Computed values

| Crystal | Functional | Heat of formation [eV per atom] | lab value |
|---|---|---|---|
| tetragonal γ-lithium aluminate | revPBE+D3 | -2.70 | formation enthalpy = -1188.7 kJ/mol, or -3.0799 eV/atom (γ, 298.15 K, solution calorimetry) |